substrate-free TiO$_2$ film (tetragonal rutile, P42/mnm) with (110) orientation and 6 layers of cations, 2×1 cell, bare, 1 Be on Ti sites and 1 O vacancy per 38 Å² cell, dopants in the outermost cation layer / r2SCAN+rVV10 (remark: this method missed its lab check) / energy change on moving Be from the film's middle to the site, negative if favorable -0.737 eV per Be